tetragonal MnNi₂Ga₃(110) surface [P4/mmm], 3.9-Å-thick slab
functional: HSE
calculated electronic band gap: 0.0 eV

La3ScZn4 [P4/mmm], neutral Zn-on-La antisite (12-fold site), 32-atom cell, from the pure elements
functional: OFR2
remark: doubtful: it includes the strain energy of another functional's geometry
defect formation energy: 0.7 eV

tetragonal La₂AgCu(110) surface [P4/mmm], 13.1-Å-thick slab
functional: WC
near-Fermi-level density of states (DOS, window half-width ≈ 0.2 eV): 1.128 states/eV per atom

tetragonal Pt₄NiAu [P4/mmm]
functional: GGA-PBEsol
softest optical mode frequency at q = 0 (negative if unstable): 55.55 cm^-1

K2IrBr6 [C2/m], neutral Br-on-Ir antisite, 36-atom cell
functional: GGA-PBEsol
remark: doubtful: the result may have an error that comes from the set-up or the analysis
average nearest-neighbor outward relaxation at the defect site: 0.111 angstrom

cubic strontium hexafluorogermanate (SrGeF₆) [Fm-3m], (110) facet, 8.9-Å-thick slab
functional: r²SCAN+SOC
surface energy: 0.6 J m⁻²

Zr3AlCN [P-3m1], Sn substituting for Zr (next to 3 C), 1 in 18
functional: r²SCAN
ΔE_sub: 3.6 eV

trigonal Y₂SSeH₂(11-20) surface [P-3m1], 9.4-Å-thick slab
functional: SG4
CBM depth below vacuum: 2.8 eV